Simulation summary

Formula & Symmetry & System & Functional & Remark & Result \\
\hline
NdMn$_4$Si$_2$ & P4$_2$/mnm & temperature: 300 & Boltzmann equation in r2SCAN & without scattering by electrons or spins; metallic, and in good metals electrons carry most of the heat; the lattice part leaves out scattering by electrons, so may be too high & mean lattice thermal conductivity at 300 K by the Boltzmann equation in r2SCAN 8.06 W/(m K); lattice thermal conductivity in its worst direction at 300 K by the Boltzmann equation in r2SCAN 7.06 W/(m K); ratio of the best direction's lattice thermal conductivity to the worst's at 300 K by the Boltzmann equation in r2SCAN 1.42 \\
SnGe$_{2}$As$_{3}$ & C2/m & temperature: 300 & Boltzmann equation in r2SCAN+rVV10 & - & mean lattice thermal conductivity at 300 K by the Boltzmann equation in r2SCAN 10.75 W/(m K); lattice thermal conductivity in its worst direction at 300 K by the Boltzmann equation in r2SCAN 2.16 W/(m K); ratio of the best direction's lattice thermal conductivity to the worst's at 300 K by the Boltzmann equation in r2SCAN 9.70; mean width of the phonons, as a share of their frequency, at 300 K by the Boltzmann equation in r2SCAN 0.49 %; share of the lattice thermal conductivity that is tunnelling between modes at 300 K by the Boltzmann equation in r2SCAN 0.39 % \\
Sr2MnO4 & I4/mmm & temperature: 300 & Boltzmann equation in r2SCAN & without scattering by spins & mean lattice thermal conductivity at 300 K by the Boltzmann equation in r2SCAN 10.64 W/(m K); lattice thermal conductivity in its worst direction at 300 K by the Boltzmann equation in r2SCAN 7.84 W/(m K); ratio of the best direction's lattice thermal conductivity to the worst's at 300 K by the Boltzmann equation in r2SCAN 1.54 \\
Zr$_{2}$UN$_{3}$ & P-3m1 & temperature: 300 & Boltzmann equation in r2SCAN & without scattering by electrons or spins; metallic, and in good metals electrons carry most of the heat; the lattice part leaves out scattering by electrons, so may be too high & mean lattice thermal conductivity at 300 K by the Boltzmann equation in r2SCAN 31.58 W/(m K); lattice thermal conductivity in its worst direction at 300 K by the Boltzmann equation in r2SCAN 13.31 W/(m K); ratio of the best direction's lattice thermal conductivity to the worst's at 300 K by the Boltzmann equation in r2SCAN 3.06 \\
LaAsTe & Pnma & temperature: 300 & Boltzmann equation in r2SCAN & - & mean lattice thermal conductivity at 300 K by the Boltzmann equation in r2SCAN 3.99 W/(m K); lattice thermal conductivity in its worst direction at 300 K by the Boltzmann equation in r2SCAN 2.82 W/(m K); ratio of the best direction's lattice thermal conductivity to the worst's at 300 K by the Boltzmann equation in r2SCAN 1.96; mean width of the phonons, as a share of their frequency, at 300 K by the Boltzmann equation in r2SCAN 1.02 %; share of the lattice thermal conductivity that is tunnelling between modes at 300 K by the Boltzmann equation in r2SCAN 2.84 % \\